Calculated properties

| compound | case | theory | remark | result |
|---|---|---|---|---|
| an O vacancy with added H and F near the interface of amorphous HfO2 on amorphous InGaZnO4 | 0.0 Å into the amorphous HfO2 from interface 1 | HSE06 | one site in one model; includes a wider rearrangement of the stack; a lower structure may be missing; not checked against measurements | passivation reaction energy, atom exchange with H2 and F2 molecules, negative for an exothermic reaction, with the Fermi level at mid-gap of amorphous InGaZnO4 -4.47 eV; ΔE_pass for passivation by HF (exothermic < 0), EF at midgap of a-InGaZnO4 -1.57 eV |
| O vacancy with added H and F near the interface of SiO2 on Si(001) (model 2) | 0.8 Å into the Si from interface 1 | HISS | one site in one model; not checked against measurements | passivation reaction energy (negative if exothermic) exchanging atoms with H2 molecules and F2 molecules at a Fermi level at mid-gap of Si -3.89 eV; passivation reaction energy (negative if exothermic) from HF (Fermi level at mid-gap of Si) -0.85 eV |